Simulation summary

## MgCdSSe (R3m), -0.75% biaxial strain in the (0001) plane
PBEsol results
remark: without LO-TO splitting
top optical phonon: 317 cm-1

## LuMo5 (P4/mmm, tetragonal), -1% uniaxial strain along [100]
HSE06 results
computed band gap: 0.00 eV

## ScFeGa5 (P4/mmm)
HISS results
remark: without LO-TO splitting
top optical phonon: 312 cm-1

## Cs2CuCl (Cmcm, orthorhombic)
PET-MAD-S 1.6 (machine-learned potential) results
volume: 42.4 Å³/atom

## NaTlO2 (R3m)
PBEsol results
remark: doubtful
static permittivity: 14.5

## PtSiS (Pca2_1, orthorhombic), at 5 GPa
PBEsol+SOC results
computed band gap: 1.16 eV

## CaNiCuSi2 (I-4m2)
r²SCAN results
lattice constant a: 4.010 Å
lattice constant c: 9.674 Å
density: 4.663 g/cm³
mean distance to the nearest neighbour: 2.487 Å

## Hg4SSeTe2 (Amm2)
optB88-vdW results
energy of formation: -0.24 eV/atom

## Hf2TaN (Cmmm, orthorhombic)
r²SCAN results
density: 14.16 g/cm³
mean distance to the nearest neighbour: 2.197 Å
lattice constant a: 4.732 Å
lattice constant b: 8.904 Å
lattice constant c: 3.072 Å
mean distance from the Ta site to its 2 nearest neighbours: 2.366 Å

## MnNi7 (Fm-3m, cubic), -2.25% biaxial strain in the (001) plane
MACE-MPA-0 (machine-learned potential) results
remark: without LO-TO splitting
top optical phonon: 300 cm-1

## ordered TaW0.5Mo0.5 (F-43m, cubic)
PBEsol+DMFT results
largest lasting moment of a d shell in the paramagnet: 0.000 μB
largest instantaneous moment of a d shell: 1.737 μB
mass enhancement of the quasiparticles: 1.019

## IrPdCuGa (F-43m, cubic), -2% biaxial strain in the (001) plane
PBEsol results
remark: without LO-TO splitting
top optical phonon: 226 cm-1